Relaxed structures from a DFT study of the aqueous equilibrium [Mn(C2H7O7P2)(H2O)4]⁺ ⇌ [Mn(C2H6O7P2)(H2O)4] + H⁺; ligand, in any protonation state: 1-hydroxyethane-1,1-diphosphonate

They can include metastable forms and fragments. Learned potentials proposed many of the starting structures.

A dissolved species (2 C, 17 H, 1 Mn, 12 O and 2 P atoms, charge +1, sextet), relaxed in B3LYP-D4 in a continuum of water:
34
pbc="F F F"
Mn -1.783 0.407 0.986
O 0.288 0.702 1.107
P 1.538 1.035 0.336
O 1.37 2.454 -0.384
O 2.836 1.044 1.09
C 1.76 -0.195 -1.045
C 2.845 0.278 -2.017
O 0.506 -0.361 -1.712
P 2.229 -1.807 -0.262
O 2.906 -2.728 -1.364
O 1.08 -2.466 0.412
O 3.475 -1.474 0.642
H 2.945 -0.445 -2.84
H 3.817 0.372 -1.517
H 2.565 1.255 -2.435
O -3.978 -0.008 0.914
O -1.512 -1.745 0.562
O -2.298 2.528 1.492
O -1.748 1.055 -1.144
O -1.833 0.023 3.19
H 0.464 2.64 -0.69
H 0.657 -0.701 -2.609
H 2.296 -3.331 -1.826
H 3.427 -0.526 0.984
H -4.54 0.669 0.505
H -4.255 -0.848 0.515
H -0.559 -2.008 0.471
H -1.954 -2.081 -0.232
H -2.894 2.671 2.245
H -2.655 3.074 0.774
H -0.97 0.594 -1.537
H -2.512 0.812 -1.689
H -0.999 -0.296 3.572
H -2.513 -0.593 3.508

A dissolved species (2 C, 15 H, 1 Mn, 11 O and 2 P atoms, charge +1, sextet), relaxed in B3LYP-D4 in a continuum of water:
31
pbc="F F F"
Mn -0.69 0.486 1.584
O 1.085 1.13 0.575
P 1.89 0.436 -0.496
O 2.769 -0.715 -0.101
O 2.795 1.505 -1.265
C 0.699 -0.24 -1.757
C 1.411 -0.656 -3.046
O -0.287 0.764 -2.011
P -0.1 -1.686 -0.931
O -0.907 -1.244 0.245
O 1.066 -2.691 -0.616
O -0.939 -2.511 -1.982
H 0.679 -1.063 -3.76
H 2.174 -1.421 -2.853
H 1.895 0.222 -3.496
O -1.797 1.705 0.084
O -2.512 -0.267 2.612
O 0.559 -0.695 2.995
O -0.694 2.222 2.974
H 2.383 2.379 -1.382
H -0.768 0.548 -2.827
H 1.878 -2.176 -0.324
H -1.857 -2.21 -2.113
H -1.366 1.433 -0.761
H -2.738 1.494 -0.018
H -3.159 0.391 2.915
H -3.027 -0.93 2.124
H 0.223 -0.852 3.892
H 1.475 -0.393 3.108
H -1.248 2.979 2.723
H -0.89 2.058 3.91

A dissolved species (2 C, 13 H, 1 Mn, 10 O and 2 P atoms, charge +1, sextet), relaxed in B3LYP-D4 in a continuum of water:
28
pbc="F F F"
Mn -0.099 1.434 -0.82
O 1.609 0.165 -1.123
P 1.71 -1.156 -0.393
O 1.663 -2.432 -1.178
O 3.024 -1.192 0.512
C 0.252 -1.162 0.771
C 0.403 -2.125 1.94
O 0.136 0.21 1.194
P -1.223 -1.515 -0.284
O -1.469 -0.295 -1.114
O -2.46 -1.943 0.595
O -0.929 -2.848 -1.052
H 1.301 -1.87 2.52
H -0.478 -2.061 2.596
H 0.495 -3.159 1.579
O -0.371 2.056 -2.895
O 1.186 3.132 -0.315
O -1.778 2.549 0.061
H -2.566 2.016 0.257
H 2.09 2.931 -0.023
H -1.008 1.55 -3.426
H -0.565 2.99 -3.074
H -2.984 -1.211 0.969
H 0.859 3.815 0.293
H -1.608 3.067 0.865
H 3.272 -0.335 0.904
H 0.055 -2.908 -1.273
H -0.516 0.296 1.912

A dissolved species (2 C, 17 H, 1 Mn, 12 O and 2 P atoms, charge +1, sextet), relaxed in B3LYP-D4 in a continuum of water:
34
pbc="F F F"
Mn 2.108 -0.628 0.218
O 0.839 1.074 0.133
P -0.41 1.337 -0.664
O -0.612 2.922 -0.676
O -0.468 0.742 -2.053
C -1.904 0.668 0.224
C -2.048 1.231 1.634
O -1.781 -0.758 0.336
P -3.356 1.087 -0.828
O -4.674 0.501 -0.188
O -3.46 2.551 -1.023
O -3.149 0.227 -2.144
H -2.923 0.784 2.129
H -1.148 0.987 2.217
H -2.169 2.321 1.612
O 3.084 0.242 2.026
O 3.349 -2.461 0.472
O 0.575 -1.692 1.411
O 1.314 -1.307 -1.764
O 3.766 0.299 -0.948
H 4.046 -2.607 -0.189
H 0.616 -0.663 -2.041
H 2.552 0.89 2.516
H 3.997 -0.109 -1.798
H -0.323 -1.403 1.12
H 0.571 -2.661 1.365
H 3.401 -0.387 2.695
H 4.61 0.452 -0.493
H 2.875 -3.306 0.537
H -1.513 3.188 -0.962
H -2.204 0.301 -2.45
H -1.718 -1.175 -0.54
H 0.889 -2.179 -1.772
H -4.732 -0.47 -0.112

A dissolved species with 12 outer waters (2 C, 39 H, 1 Mn, 23 O and 2 P atoms, charge +1, sextet), relaxed in B3LYP-D4 in a continuum of water:
67
pbc="F F F"
Mn -0.368 -0.272 0.282
O 1.55 0.423 -0.438
P 2.449 -0.164 -1.514
O 3.074 -1.5 -1.197
O 3.58 0.854 -1.91
C 1.404 -0.43 -3.023
C 2.259 -0.635 -4.274
O 0.551 0.713 -3.165
P 0.366 -1.91 -2.662
O -0.428 -1.696 -1.41
O 1.382 -3.118 -2.567
O -0.503 -2.252 -3.899
H 1.614 -0.847 -5.14
H 2.959 -1.471 -4.148
H 2.834 0.28 -4.476
O -1.218 1.274 -1.146
O -2.426 -1.174 0.662
O 0.452 -1.772 1.667
O -0.701 1.176 1.924
H 3.357 1.852 -1.906
H 0.164 0.718 -4.056
H 2.156 -2.841 -2.005
H -1.489 -1.889 -3.893
H -0.639 1.153 -1.936
H -2.112 0.96 -1.416
H -2.731 -0.918 1.571
H -2.268 -2.144 0.678
H 0.136 -1.678 2.606
H 1.441 -1.776 1.698
H -0.737 2.098 1.575
H -0.07 1.178 2.69
O 0.975 0.987 4.047
H 0.993 1.703 4.7
H 1.869 0.987 3.608
O -0.467 -1.381 4.184
H -1.364 -1.047 3.964
H 0.064 -0.563 4.307
O 3.158 -1.592 1.527
H 3.748 -2.269 1.891
H 3.243 -1.65 0.542
O 3.249 1.007 2.613
H 2.933 1.653 1.95
H 3.256 0.135 2.158
O -3.515 -0.133 -1.604
H -4.43 0.174 -1.515
H -3.29 -0.592 -0.757
O -1.22 -3.705 0.43
H -1.009 -3.299 -0.433
H -0.55 -3.284 1.008
O 2.046 2.823 0.652
H 1.834 1.943 0.25
H 1.167 3.238 0.756
O -0.726 3.462 0.446
H -1.41 4.146 0.502
H -1.003 2.844 -0.27
O -2.783 -0.191 3.129
H -3.587 0.23 3.512
H -2.2 0.53 2.804
O -2.857 -1.374 -3.923
H -3.488 -2.096 -4.07
H -3.12 -0.959 -3.059
O 3.115 3.385 -1.769
H 2.699 3.371 -0.868
H 2.417 3.687 -2.371
O -5.077 0.868 4.235
H -4.946 1.719 4.685
H -5.762 1.049 3.572

A dissolved species with 12 outer waters (2 C, 41 H, 1 Mn, 24 O and 2 P atoms, charge +1, sextet), relaxed in B3LYP-D4 in a continuum of water:
70
pbc="F F F"
Mn -0.73 0.993 0.824
O 1.397 1.009 0.763
P 2.656 1.135 -0.068
O 2.695 2.516 -0.834
O 3.951 0.958 0.683
C 2.652 -0.183 -1.39
C 3.787 0.056 -2.395
O 1.385 -0.125 -2.044
P 2.898 -1.82 -0.548
O 3.454 -2.854 -1.579
O 1.646 -2.285 0.123
O 4.126 -1.6 0.413
H 3.732 -0.695 -3.196
H 4.773 -0.016 -1.916
H 3.684 1.055 -2.839
O -3.014 0.959 0.847
O -0.772 -1.197 0.436
O -0.793 3.209 1.09
O -0.798 1.317 -1.397
O -0.852 0.797 3.025
H 1.816 2.967 -1.049
H 1.139 -0.939 -2.559
H 2.765 -3.443 -2.078
H 4.215 -0.622 0.679
H -3.316 1.812 1.258
H -3.358 0.255 1.419
H 0.15 -1.541 0.294
H -1.27 -1.474 -0.374
H -1.709 3.521 1.251
H -0.462 3.667 0.291
H -0.08 0.726 -1.725
H -1.651 1.026 -1.79
H 0.028 0.453 3.338
H -1.544 0.159 3.346
O -3.344 0.458 -1.84
H -3.468 0.681 -0.888
H -4.09 0.843 -2.324
O 1.777 -4.249 -2.878
H 1.097 -3.557 -3.093
H 1.322 -4.9 -2.321
O 0.199 -2.123 -3.355
H 0.014 -1.917 -4.284
H -0.672 -2.07 -2.883
O 0.415 3.691 -1.357
H -0.139 2.909 -1.604
H 0.395 4.305 -2.106
O -3.398 3.362 1.991
H -3.046 3.298 2.916
H -4.163 3.956 2.016
O -2.728 -0.925 3.924
H -2.402 -1.723 3.441
H -3.617 -0.758 3.576
O -2 2.992 4.271
H -1.509 2.22 3.898
H -2.435 2.653 5.068
O 1.674 -0.072 3.377
H 1.787 0.279 2.469
H 1.598 -1.049 3.251
O 1.373 -2.77 2.846
H 1.565 -2.67 1.887
H 0.402 -2.904 2.867
O -2.06 -1.924 -1.855
H -2.644 -2.696 -1.811
H -2.649 -1.138 -1.969
O -1.447 -2.845 2.504
H -1.282 -2.291 1.698
H -1.849 -3.666 2.185
O 1.171 1.693 -4.26
H 0.258 2.005 -4.176
H 1.296 1.111 -3.484
